Bis(cyclopentadienyl)ruthenium adsorbed on amorphous HfO2 surface with 6.7 F atoms per nm² (supercell area of 1.19 nm²) was studied in r²SCAN+rVV10 (remark: one patch of a glass that a learned potential made; the slab has a lower form), where its closest H···Hf contact, H of the molecule to Hf of the surface equals 2.60 Å and its Q_Bader(adsorbate) equals 0.07 e.